Simulation summary

crystal & symmetry & system & functional & remark & result & observed \\
\hline
CaTaNb2O6 & Cm & on the lattice of BaTaNb2O6 & LDA & - & avg. NN distance r_NN 2.027 Å; mean bond length between the Ca site and its 12 nearest neighbours 2.754 Å & - \\
Sn₃HfS₈ & R3̄m, rhombohedral & in the TiSn₃S₈ lattice & PBE & - & avg. NN distance r_NN 2.573 Å; mean bond length between the Hf site and its 6 nearest neighbours 2.558 Å & - \\
lead selenite & - & atomically thin sheet & PBEsol & - & avg. NN distance r_NN 1.877 Å; thickness t measured between outermost atomic centres 4.584 Å; lattice constant a 3.772 Å; b-axis lattice constant 7.477 Å; mean bond length between the Pb site and its 4 nearest neighbours 2.519 Å & - \\
Cr3FeO6 & R3 & -3% biaxial strain in the (0001) plane, other dimensions held & PBE & - & avg. NN distance r_NN 1.912 Å; minimum distance from Fe to its nearest neighbors 1.929 Å; longest Fe bond length in the first coordination shell 2.108 Å & - \\
α-Sn & Fd-3m & - & PBEsol & - & avg. NN distance r_NN 2.830 Å; lattice constant a 6.537 Å; mean bond length between the Sn site and its 4 nearest neighbours 2.830 Å & a = 6.489 Å (α, diamond, below 13 C) \\
ordered In₀.₆₂₅Ga₀.₃₇₅Se & P3m1, trigonal & under +2.4% shear between [0001] and [11̄00] & r2SCAN+D3(BJ) & - & avg. NN distance r_NN 2.576 Å; minimum distance from Ga to its nearest neighbors 2.507 Å; longest Ga bond length in the first coordination shell 2.614 Å & - \\
Au2S & Pn-3m & at 3 GPa & PBEsol & doubtful & avg. NN distance r_NN 2.258 Å; minimum distance from Au to its nearest neighbors 2.258 Å; longest Au bond length in the first coordination shell 2.258 Å & - \\
SnAlNiMn & F4̄3m, cubic & in the MnNiGaSn lattice & PBE & - & avg. NN distance r_NN 2.761 Å; mean bond length between the Al site and its 8 nearest neighbours 2.761 Å & - \\
MnZnTiO4 & Imma & +1.5% uniaxial strain along [001], other dimensions held & PBE & - & avg. NN distance r_NN 2.019 Å; minimum distance from O to its nearest neighbors 2.000 Å; longest O bond length in the first coordination shell 2.277 Å & - \\
NiAuO₂ & P4̄m2, tetragonal & uniaxial strain ∥ [110]: +3.6%, transverse dimensions constant & PBEsol & - & avg. NN distance r_NN 2.001 Å; minimum distance from Au to its nearest neighbors 2.161 Å; longest Au bond length in the first coordination shell 2.166 Å & - \\
tetragonal indium monotelluride & - & under +4.5% shear between [100] and [001] & PBE & - & avg. NN distance r_NN 3.036 Å; minimum distance from In to its nearest neighbors 2.858 Å; longest In bond length in the first coordination shell 3.724 Å & - \\
SnSi₃CGe₃ & Cm, monoclinic & uniaxial strain ∥ [100]: +2%, transverse dimensions constant & PBEsol & - & avg. NN distance r_NN 2.151 Å; minimum distance from Sn to its nearest neighbors 2.270 Å; longest Sn bond length in the first coordination shell 2.270 Å & - \\
ordered Ga₀.₅Al₀.₅N & R3̄m, rhombohedral & in the ScAlN₂ lattice & PBEsol & - & avg. NN distance r_NN 2.126 Å; mean bond length between the Ga site and its 6 nearest neighbours 2.162 Å & - \\
tungsten disulfide & - & atomically thin sheet, isotropic in-plane strain of +0.8% & r2SCAN & - & avg. NN distance r_NN 2.416 Å; thickness t measured between outermost atomic centres 3.102 Å; minimum distance from W to its nearest neighbors 2.416 Å; longest W bond length in the first coordination shell 2.416 Å & - \\
SnSi₆C₇ & R3m, rhombohedral & uniaxial strain ∥ [112̄0]: +3%, transverse dimensions constant & PBE & - & avg. NN distance r_NN 1.913 Å; minimum distance from C to its nearest neighbors 1.857 Å; longest C bond length in the first coordination shell 2.072 Å & - \\
AlGa₂N₃ & Immm, orthorhombic & uniaxial strain ∥ [100]: -3%, transverse dimensions constant & PBEsol & - & avg. NN distance r_NN 2.036 Å; minimum distance from N to its nearest neighbors 2.017 Å; longest N bond length in the first coordination shell 2.088 Å & - \\